Calculated properties

hexagonal As2 Cu3 Rb3 (space group P6_3mc, no. 186)
functional: HSE
calculated E_g: 1.43 eV

tetragonal Hg1 Sn1 Te4 Tl2 (space group I-42m, no. 121)
functional: HSE
calculated E_g: 0.46 eV

ZnZrTa2O8 (space group P2)
functional: HSE
calculated E_g: 5.29 eV

orthorhombic Al1 F4 Na1 (space group Cmcm, no. 63)
functional: r²SCAN+rVV10
calculated E_g: 7.67 eV

monoclinic O4 Te1 Zr1 (space group P2_1/c, no. 14)
functional: HSE
calculated E_g: 4.83 eV

trigonal Au6 Cs1 Cu3 (space group P-31m, no. 162)
functional: GGA-PBE
calculated E_g: 0.00 eV

orthorhombic Br1 O2 Sn2 Tl1 (space group Cmcm, no. 63)
functional: HSE06+D3
calculated E_g: 2.55 eV

monoclinic Bi1 Cr2 Li1 O8 (space group C2, no. 5)
functional: HSE
calculated E_g: 3.02 eV

cubic H1 Rh1 (space group Fm-3m, no. 225)
functional: r²SCAN
calculated E_g: 0.00 eV

tetragonal B1 Cs1 N2 Rb2 (space group P4_2/mnm, no. 136)
functional: r²SCAN+rVV10
calculated E_g: 1.72 eV

rhombohedral B6 Cs2 O12 Pb1 (space group R-3, no. 148)
functional: r²SCAN+rVV10
calculated E_g: 3.65 eV

rhombohedral La1 Ni3 Y1 (space group R-3m, no. 166)
functional: GGA-PBE
calculated E_g: 0.00 eV